Computed values

With r2SCAN+rVV10, we obtain for W₅MnSe₁₂ [P-62m, no. 189] (remark: the magnetic order is undecided) a net magnetization of 0.06 μB per atom.
Calculations on BaHf6N9 [P2/m] with r²SCAN (remark: the magnetic order is undecided) yield a net magnetization of 0.03 μB per atom.
With r2SCAN+U+rVV10, we obtain for Cr₂Fe₂O₉ [C2/c, no. 15] a net magnetization of 0.00 μB per atom.
With r²SCAN, we obtain for Be₂Ni₉Ge₄ [I-42m, no. 121] a net magnetization of 0.00 μB per atom.
With r²SCAN, we obtain for CoBa₂NaN₃ [P2₁/m, no. 11] a net magnetization of 0.00 μB per atom.
With r²SCAN, we obtain for ReGa₇ZnAg₇Te₄S₁₂ [P1, no. 1] a net magnetization of 0.00 μB per atom.
With r²SCAN, we obtain for CuP15 [P21/m] a net magnetization of 0.00 μB per atom.
With r²SCAN, we obtain for Ir₂CaC [P4/mmm, no. 123] a net magnetization of 0.00 μB per atom.
Calculations on BeZn₃Hg₄Se₈ [P222₁, no. 17] with r2SCAN+rVV10 yield a net magnetization of 0.00 μB per atom.
With r2SCAN+rVV10, we obtain for Nb₄Tl₂O₁₁ [C2/m, no. 12] a net magnetization of 0.00 μB per atom.
Calculations on titanium triselenide (TiSe₃) [Pcca, no. 54] with rev-vdW-DF2 yield a net magnetization of 0.00 μB per atom.
With r²SCAN, we obtain for TbCaGe₃ [P2₁/m, no. 11] (remark: 4f moments left out) a net magnetization of 0.00 μB per atom.
With HSEsol, we obtain for Mg₄B₆O₁₃ [I-43m, no. 217] a net magnetization of 0.00 μB per atom.
With r²SCAN, we obtain for RbMg₆BF₁₆ [C2/m, no. 12] a net magnetization of 0.00 μB per atom.
Calculations on V2Tc2CoSi [P-3m1] with r²SCAN yield a net magnetization of 0.17 μB per atom.
Calculations on Be₂ZnS₃ [Cmc2₁, no. 36] with r2SCAN+rVV10 yield a net magnetization of 0.00 μB per atom.
With r2SCAN+rVV10, we obtain for WTa₂Ti₃O₁₄ [P2₁/m, no. 11] a net magnetization of 0.00 μB per atom.
Calculations on Zn₂NH₂F₃ [Cmcm, no. 63] with HSE06 yield a net magnetization of 0.00 μB per atom.
Calculations on Ti₂GeSe [Pmma, no. 51] with r2SCAN+rVV10 yield a net magnetization of 0.00 μB per atom.
Calculations on AlRe₃Lu₂ [P6₃/mmc, no. 194] with r²SCAN yield a net magnetization of 0.00 μB per atom.
Calculations on MnFe₂Si [Fm-3m, no. 225] with OFR2 yield a net magnetization of 0.00 μB per atom. As measured, MnFe2Si (Fm-3m) has a saturation moment per atom of 0.583 μB (L2_1).
With r²SCAN, we obtain for Be₄HgTe₅ [C2, no. 5] a net magnetization of 0.00 μB per atom.
With r²SCAN, we obtain for IrAg71Al8 [P4/m] a net magnetization of 0.00 μB per atom.
Calculations on Mg₇Ge₉O₂₄ [P2, no. 3] with r²SCAN yield a net magnetization of 0.00 μB per atom.